First-principles data

## GaSbSSe2 (P3m1, #156)
r²SCAN+D3(BJ) results
remark: without LO-TO splitting
highest zone-center phonon frequency: 243 cm⁻¹

## HfW2ZrSi4 (Pm)
PBEsol results
bulk modulus: 190 GPa